Simulation summary

We ran LDA against the same mixture relaxed again on Ag15Al7Ga8LaLiSe32 (No. 3) (compare: mixture) and found that its LDA energy relative to the mixture of competing phases is 29 meV/atom.
We ran LDA against the same mixture relaxed again on La5Si4 (No. 191) (compare: mixture) and found that its LDA energy relative to the mixture of competing phases is -28 meV/atom.
When As4Cs2Sc5Te6Th3 (No. 166) (compare: mixture) is calculated with LDA against the same mixture relaxed again, the LDA energy relative to the mixture of competing phases is 35 meV/atom.
When GeHf2Si3 (No. 59) (compare: mixture) is calculated with LDA against the same mixture, the LDA energy relative to the mixture of competing phases is -38 meV/atom.
When As2NiPrRh (No. 129) (compare: mixture) is calculated with LDA against the same mixture relaxed again, the LDA energy relative to the mixture of competing phases is -85 meV/atom.
When O3ScTl (No. 73) (compare: mixture) is calculated with LDA against the same mixture relaxed again, the LDA energy relative to the mixture of competing phases is 71 meV/atom.
We ran LDA against the same mixture relaxed again on GeHf (No. 225) (compare: mixture) and found that its LDA energy relative to the mixture of competing phases is 69 meV/atom.
When Au2Rh3Zr (No. 164) (compare: mixture) is calculated with LDA against the same mixture relaxed again, the LDA energy relative to the mixture of competing phases is 27 meV/atom.